[DFT (r2SCAN)] trigonal Zr-Ta-Tc-Os compound ZrTa₂Tc₂Os (space group P3m1): net magnetic moment μ = 0.0 μB/atom
[DFT (r2SCAN)] tetragonal Ti₄NbN₅ (titanium niobium nitride) (space group I4/m): net magnetic moment μ = 0.0 μB/atom
[DFT (r2SCAN)] hexagonal La-Rh compound LaRh (space group P6₃/mmc): net magnetic moment μ = 0.0 μB/atom
[DFT (r2SCAN)] laurionite (PbOHCl): net magnetic moment μ = 0.0 μB/atom